DFT-r2SCAN predicts that CaSn6 intermetallic (R-3m, no. 166) has a theoretical density of 5.27 g/cm³, a signed distance to the hull of all other phases (positive above) of 48 meV per atom, a cohesive energy (E_coh) of 3.28 eV/atom and a DOS at the Fermi level of 0.05 per eV per atom. DFT-r2SCAN predicts that FeNaB2O6 (C2/c, no. 15) has a theoretical density of 3.94 g/cm³, a signed distance to the hull of all other phases (positive above) of 127 meV per atom and a cohesive energy (E_coh) of 5.47 eV/atom. r2SCAN+U gives V3O5 (Cc) a theoretical density of 4.69 g/cm³ and a signed distance to the hull of all other phases (positive above) of -7 meV per atom. Measurements on V3O5 (Magnéli phase, P2/c) find a density of 4.76 g/cm³. DFT-r2SCAN gives SrMnO2 (strontium manganese oxide) (Pca2_1, no. 29) a theoretical density of 4.78 g/cm³ and a cohesive energy (E_coh) of 5.09 eV/atom. r2SCAN+rVV10 gives cuprite (Cu2O) (treated as non-magnetic) a theoretical density of 6.28 g/cm³ and a cohesive energy (E_coh) of 4.19 eV/atom. As measured, Cu2O (Pn-3m) has a cohesive energy of 3.77 eV per atom (heats of formation). As measured, Cu2O (cubic, Pn-3m) has a density of 6 g/cm³ (298 K). r2SCAN+rVV10 predicts that InSiPS2 (P6_3mc, no. 186) has a theoretical density of 3.31 g/cm³, a signed distance to the hull of all other phases (positive above) of 64 meV per atom and a cohesive energy (E_coh) of 3.96 eV/atom. DFT-r2SCAN gives Ga2TaO3 (gallium tantalum oxide) (P-1, no. 2) a theoretical density of 6.98 g/cm³, a signed distance to the hull of all other phases (positive above) of 51 meV per atom, a cohesive energy (E_coh) of 5.74 eV/atom and a DOS at the Fermi level of 0.08 per eV per atom. r2SCAN+rVV10 gives BaCaGeTe4 (I-4) a theoretical density of 4.98 g/cm³, a signed distance to the hull of all other phases (positive above) of 117 meV per atom and a cohesive energy (E_coh) of 3.74 eV/atom. DFT-r2SCAN predicts that MgRu2O5 (magnesium ruthenium oxide) (P-1, no. 2) has a theoretical density of 5.91 g/cm³, a signed distance to the hull of all other phases (positive above) of 98 meV per atom and a cohesive energy (E_coh) of 5.10 eV/atom. DFT-r2SCAN predicts that Si3B4 (P-1, no. 2) has a theoretical density of 2.39 g/cm³, a signed distance to the hull of all other phases (positive above) of 38 meV per atom, a cohesive energy (E_coh) of 5.53 eV/atom and a DOS at the Fermi level of 0.02 per eV per atom. r2SCAN+U predicts that AgFe4F14 (silver iron fluoride) (P2_1/m, no. 11) has a theoretical density of 3.46 g/cm³ and a signed distance to the hull of all other phases (positive above) of 33 meV per atom. r2SCAN+rVV10 gives BaY2Mo4O16 (barium yttrium molybdenum oxide) (C2/c, no. 15) a theoretical density of 5.11 g/cm³ and a cohesive energy (E_coh) of 6.28 eV/atom. r2SCAN+U gives BaCuFeF6 (barium copper iron fluoride) (P-1, no. 2) a theoretical density of 4.93 g/cm³, a signed distance to the hull of all other phases (positive above) of 48 meV per atom and a DOS at the Fermi level of 0.16 per eV per atom. DFT-r2SCAN gives CaNb4O6 (calcium niobium oxide) (P4/mmm, no. 123) a theoretical density of 6.07 g/cm³, a signed distance to the hull of all other phases (positive above) of 94 meV per atom, a cohesive energy (E_coh) of 6.65 eV/atom and a DOS at the Fermi level of 0.20 per eV per atom. DFT-r2SCAN predicts that NaYSn intermetallic (P4/nmm, no. 129) has a theoretical density of 4.54 g/cm³, a signed distance to the hull of all other phases (positive above) of 67 meV per atom, a cohesive energy (E_coh) of 3.36 eV/atom and a DOS at the Fermi level of 0.31 per eV per atom. r2SCAN+U predicts that Cu5FeIn6O13 (copper iron indium oxide) (P-6m2, no. 187) has a theoretical density of 6.32 g/cm³ and a signed distance to the hull of all other phases (positive above) of 10 meV per atom.